Compound & Case & Functional & Shortest bond from adsorbate N to surface Ir [Å] & Longest N-H bond length within the adsorbate [Å] \\
\hline
NH$_{3}$ on CH$_{2}$CHCH$_{2}$-precovered Ir(111) (2.9 CH$_{2}$CHCH$_{2}$/nm²) & in-plane cell area 1.03 nm² & rev-vdW-DF2 & 2.16 & 1.03 \\